Task: estimate the r2SCAN+D3(BJ) result for an As substitutional on Se (As_Se) (site 1 of 7) in ordered PtSe₁.₇₅Te₀.₂₅ (P3m1, No. 156) (1 out of 21).
Answer: lattice parameter a 3.781 Å, length of lattice vector c 20.45 Å, average distance from the impurity site to the 3 nearest atoms 2.495 Å and relative change in mean atomic volume -1.099 %

Q: What does r²SCAN give for a Zn substitutional on Al (Zn_Al) (site 2 of 5) in Al₅GaAs₄Sb₂ (P3m1, No. 156) (1 out of 20)?
A: The lattice parameter a is 4.107 Å, the length of lattice vector c is 20.47 Å, the average distance from the impurity site to the 4 nearest atoms is 2.480 Å and the relative change in mean atomic volume is -0.299 %.

Q: What does GGA-PBEsol give for a P substitutional on S (P_S) (site 1 of 2) in Ge₅S₂SeTe₂ (Cm, No. 8) (doped with 25% phosphorus) (remark: doubtful: the k-mesh, or the interpolation on it, may be too coarse)?
A: The lattice parameter a is 28.56 Å, the unit-cell parameter b is 3.924 Å, the length of lattice vector c is 4.122 Å, the average distance from the impurity site to the 3 nearest atoms is 2.483 Å and the relative change in mean atomic volume is -1.966 %.

Q: What does r²SCAN give for PdRh₃Ba₂Sb₄ (C222, No. 21)?
A: The lattice parameter a is 6.680 Å, the unit-cell parameter b is 6.715 Å and the length of lattice vector c is 10.48 Å.

Q: What does r²SCAN give for GaRbH (C2/m, No. 12)?
A: The lattice parameter a is 8.299 Å, the unit-cell parameter b is 4.825 Å, the length of lattice vector c is 7.694 Å, the crystallographic density D_x is 3.604 g/cm³ and the mean bond length at the Rb site for 4-fold coordination is 2.872 Å.

Task: estimate the r²SCAN result for a Hf substitutional on Sc (Hf_Sc) in CrScS₃ (R3̄, No. 148) (1 out of 6).
Answer: lattice parameter a 6.246 Å, length of lattice vector c 16.98 Å, average distance from the impurity site to the 6 nearest atoms 2.542 Å and relative change in mean atomic volume 0.287 %

Task: estimate the r²SCAN result for a S substitutional on F (S_F) (6-fold site) in NiRb₃F₇ (P4/mbm, No. 127) (1 out of 28).
Answer: lattice parameter a 8.011 Å, length of lattice vector c 5.891 Å, average distance from the impurity site to the 6 nearest atoms 3.215 Å and relative change in mean atomic volume 3.034 %

Q: What does r²SCAN give for an Au substitutional on Ga (Au_Ga) in chalcopyrite GaCuS₂ (1 out of 8)?
A: The lattice parameter a is 5.313 Å, the length of lattice vector c is 10.63 Å, the average distance from the impurity site to the 4 nearest atoms is 2.432 Å and the relative change in mean atomic volume is 0.920 %.

Task: estimate the r²SCAN result for HfTiN2 (C2/m).
Answer: lattice parameter a 10.33 Å, unit-cell parameter b 3.113 Å, length of lattice vector c 8.790 Å, crystallographic density D_x 9.935 g/cm³, average distance from each atom to its closest neighbor 2.136 Å and angle between the a and c axes of the conventional cell 115.5 deg

Task: estimate the r²SCAN result for an Au substitutional on Zn (Au_Zn) in ilmenite SnZnO₃ (1 out of 8).
Answer: lattice parameter a 5.384 Å, length of lattice vector c 14.25 Å, average distance from the impurity site to the 6 nearest atoms 2.309 Å and relative change in mean atomic volume 2.579 %

Q: What does r²SCAN give for a Zn substitutional on Cu (Zn_Cu) in Al₈CuPtIr₂ (P422, No. 89) (1 out of 4)?
A: The lattice parameter a is 5.978 Å, the length of lattice vector c is 5.236 Å, the average distance from the impurity site to the 10 nearest atoms is 2.622 Å and the relative change in mean atomic volume is 0.317 %.

Q: What does r²SCAN give for Mg5VO6 (C2/m)?
A: The lattice parameter a is 5.176 Å, the unit-cell parameter b is 8.968 Å and the length of lattice vector c is 5.174 Å.